Calculated properties

| crystal | space group | system | measured | theory | result |
|---|---|---|---|---|---|
| WMoGe2Si2 | Cm, No. 8 | - | - | r2SCAN meta-GGA | density of electronic states g(E) within roughly 0.2 eV on either side of the Fermi level 0.100 states/eV per atom; isotropically averaged Drude plasma energy 2.444 eV; directionally averaged resistivity–mean free path product 53.78 10⁻¹⁶ Ω m² |
| ScZrRuPt | F-43m, No. 216 | (001)-plane biaxial strain: +2% | - | MS2 | density of electronic states g(E) within roughly 0.2 eV on either side of the Fermi level 0.629 states/eV per atom; average vF 4.778 10⁵ m/s; average in-plane stress (tensile positive) 1.646 GPa |
| Y2AsTe | R-3m, No. 166 | - | - | optB88-vdW | density of electronic states g(E) within roughly 0.2 eV on either side of the Fermi level 0.397 states/eV per atom; average vF 5.794 10⁵ m/s |
| InGa3NAs3 | Pm, No. 6 | (010)-plane biaxial strain: +3% | - | HSE06 hybrid DFT | density of electronic states g(E) within roughly 0.2 eV on either side of the Fermi level 0.028 states/eV per atom; energy relative to the unstrained structure 20.66 meV atom⁻¹; average in-plane stress (tensile positive) 5.099 GPa |
| MgZr4Cu | P4/mmm, No. 123 | - | - | r2SCAN meta-GGA | density of electronic states g(E) within roughly 0.2 eV on either side of the Fermi level 0.717 states/eV per atom; isotropically averaged Drude plasma energy 2.847 eV; ωp (basal plane) 3.216 eV; c-axis unscreened plasma energy 1.905 eV; directionally averaged resistivity–mean free path product 21.82 10⁻¹⁶ Ω m²; bulk resistivity × MFP, basal plane 17.12 10⁻¹⁶ Ω m² |
| TiMo2 | Fd-3m, No. 227 | - | - | TPSS | density of electronic states g(E) within roughly 0.2 eV on either side of the Fermi level 0.578 states/eV per atom |
| CuAl2 | Cmcm, No. 63 | same cell size and shape as RhAl2 | - | LDA (VWN) | density of electronic states g(E) within roughly 0.2 eV on either side of the Fermi level 0.371 states/eV per atom |
| Co3PdGeSi3 | R3 | - | - | DFT (PBEsol) | density of electronic states g(E) within roughly 0.2 eV on either side of the Fermi level 0.438 states/eV per atom; Voigt–Reuss–Hill shear modulus 83.76 GPa; Hill-averaged Young's modulus 221.1 GPa; single-crystal elastic constant C11 314.7 GPa; single-crystal elastic constant C12 144.4 GPa; single-crystal elastic constant C13 146.8 GPa |
| FeIr2Cd3 | P4/mmm, No. 123 | same cell size and shape as FeIr2Al3 | - | DFT (PBEsol) | density of electronic states g(E) within roughly 0.2 eV on either side of the Fermi level 0.586 states/eV per atom; degree of spin polarisation around EF -51.34 %; largest atomic spin magnetic moment 2.180 Bohr magnetons |
| CaZnRuSi2 | I-4m2, No. 119 | - | - | WC | density of electronic states g(E) within roughly 0.2 eV on either side of the Fermi level 0.513 states/eV per atom |
| Al3B2As4Sb | R3m, No. 160 | - | - | DFT (PBEsol) | density of electronic states g(E) within roughly 0.2 eV on either side of the Fermi level 0.119 states/eV per atom |
| Ti4InMgC2 | P-6m2 | - | - | AM05 | density of electronic states g(E) within roughly 0.2 eV on either side of the Fermi level 0.604 states/eV per atom |
| Au | - | +3% (111) biaxial strain, out-of-plane dimension fixed | unstrained Au (Fm-3m): plasma energy = 8.6 eV (Drude fit to optical data), plasma energy = 8.9 eV (Drude fit with constant interband permittivity), plasma energy = 9 eV (approximate, Drude plasma energy) | N12 | density of electronic states g(E) within roughly 0.2 eV on either side of the Fermi level 0.289 states/eV per atom; average vF 13.54 10⁵ m/s; isotropically averaged Drude plasma energy 8.752 eV; ωp (basal plane) 8.726 eV; c-axis unscreened plasma energy 8.806 eV; directionally averaged resistivity–mean free path product 8.792 10⁻¹⁶ Ω m² |
| Li2AuCu3 | P4/mmm, No. 123 | - | - | r2SCAN meta-GGA | density of electronic states g(E) within roughly 0.2 eV on either side of the Fermi level 0.285 states/eV per atom |
| V2CuS4 | Imm2, No. 44 | at 10 GPa | - | r2SCAN+D3(BJ)-ATM | density of electronic states g(E) within roughly 0.2 eV on either side of the Fermi level 0.572 states/eV per atom |
| TiRhAl6 | P4/mmm, No. 123 | - | - | HSE06 hybrid DFT | density of electronic states g(E) within roughly 0.2 eV on either side of the Fermi level 0.207 states/eV per atom; Voigt–Reuss–Hill shear modulus 75.82 GPa; Hill-averaged Young's modulus 190.4 GPa; single-crystal elastic constant C11 215.7 GPa; single-crystal elastic constant C12 73.74 GPa; single-crystal elastic constant C13 98.35 GPa |
| YAuZn2Ga | I-4m2 | - | - | HSE06 hybrid DFT | density of electronic states g(E) within roughly 0.2 eV on either side of the Fermi level 0.416 states/eV per atom |
| Sr6AlFeO2 | Fm-3m | - | - | WC | density of electronic states g(E) within roughly 0.2 eV on either side of the Fermi level 1.095 states/eV per atom; degree of spin polarisation around EF -59.09 %; largest atomic spin magnetic moment 2.760 Bohr magnetons |
| Hf2Ru3Ni | R-3m | - | - | HSE06 hybrid DFT | density of electronic states g(E) within roughly 0.2 eV on either side of the Fermi level 0.690 states/eV per atom |
| BaSrAuGe | R3m, No. 160 | - | - | HSE06 hybrid DFT | density of electronic states g(E) within roughly 0.2 eV on either side of the Fermi level 0.599 states/eV per atom; average vF 3.649 10⁵ m/s |
| GeHgSe2 | R3m, No. 160 | - | - | r2SCAN+rVV10 | density of electronic states g(E) within roughly 0.2 eV on either side of the Fermi level 0.181 states/eV per atom; average vF 2.564 10⁵ m/s |
| ordered ScSe0.5S0.5 | P63/mmc, No. 194 | - | - | HSE06 hybrid DFT | density of electronic states g(E) within roughly 0.2 eV on either side of the Fermi level 0.241 states/eV per atom |
| Ru4Zn2GaGe | P4/mmm | - | - | LDA (VWN) | density of electronic states g(E) within roughly 0.2 eV on either side of the Fermi level 1.081 states/eV per atom |
| La3As2Te | Immm | - | - | HSE06 hybrid DFT | density of electronic states g(E) within roughly 0.2 eV on either side of the Fermi level 0.268 states/eV per atom; Voigt–Reuss–Hill shear modulus 40.03 GPa; Hill-averaged Young's modulus 100.1 GPa; polycrystalline Poisson's ratio ν (Hill average) 0.250; polycrystalline longitudinal sound velocity 4.389 km/s; shear sound speed (polycrystalline) 2.534 km/s |